Calculated properties

Formula & Theory & E$_{TS}$ − E$_{IS}$, with the adsorbed reactant as initial state [eV] \\
\hline
the reaction SiH3SiH2SiH2* → SiH3SiH2* + SiH2* on Si-terminated tetragonal MoSi2(112) & RPBE//rev-vdW-DF2 & 0.72 \\